[vdW-DF-cx] Ru (P6₃/mmc) (remark: without LO-TO splitting): highest optical phonon frequency at Γ = 232 cm^-1
[SevenNet-0 (machine-learned potential)] Ru5Ni (P-6m2) (remark: without LO-TO splitting): highest optical phonon frequency at Γ = 310 cm^-1